{"compound": "Ge1 Li2 Mn1 O4", "space_group": "Pmn2₁", "method": "r2SCAN+U", "net magnetization [Bohr magnetons per atom]": 0.00}
{"compound": "Cd1 Sr1 Tl1", "space_group": "Pnma", "method": "r²SCAN", "net magnetization [Bohr magnetons per atom]": 0.00}
{"compound": "Ga3 Os7 Ta2 Zr2", "space_group": "R-3m", "method": "r²SCAN", "net magnetization [Bohr magnetons per atom]": 0.00}
{"compound": "Cl3 Cs1 Li2", "space_group": "P-4m2", "method": "r2SCAN+rVV10", "net magnetization [Bohr magnetons per atom]": 0.00}
{"compound": "In2 Ni1 S4", "space_group": "P-3m1", "method": "r²SCAN", "net magnetization [Bohr magnetons per atom]": 0.00}
{"compound": "As1 Ge3 Zr4", "space_group": "Pm-3m", "method": "GGA-PBE", "net magnetization [Bohr magnetons per atom]": 0.00}
{"compound": "Co3 Ni2 Zn1", "space_group": "P4/mmm", "method": "r²SCAN", "net magnetization [Bohr magnetons per atom]": 0.00}
{"compound": "Ba1 F2", "space_group": "P4₂/mnm", "method": "r²SCAN", "net magnetization [Bohr magnetons per atom]": 0.00}
{"compound": "Cl2 Cu1", "space_group": "P4₂/mnm", "method": "r2SCAN+rVV10", "net magnetization [Bohr magnetons per atom]": 0.00}
{"compound": "Ca3 N3 Si1", "space_group": "R-3", "method": "r²SCAN", "net magnetization [Bohr magnetons per atom]": 0.00}
{"compound": "Pt3 S6 Si2", "space_group": "R-3m", "method": "r2SCAN+rVV10", "net magnetization [Bohr magnetons per atom]": 0.00}
{"compound": "Cs2LiScBr6", "space_group": "P-3m1", "method": "r²SCAN", "net magnetization [Bohr magnetons per atom]": 0.00}
{"compound": "Bi2 Cs2 Na1 Y1", "space_group": "Ibam", "method": "GGA-PBE", "net magnetization [Bohr magnetons per atom]": 0.00}
{"compound": "CrWO4", "space_group": "Cmmm", "method": "r2SCAN+U", "net magnetization [Bohr magnetons per atom]": 0.00}
{"compound": "F1 Hf1 K1 O2", "space_group": "P4/mmm", "method": "r2SCAN+rVV10", "net magnetization [Bohr magnetons per atom]": 0.00}
{"compound": "B2 F2 O3 Pb1", "space_group": "P31m", "method": "GGA-PBE", "net magnetization [Bohr magnetons per atom]": 0.00}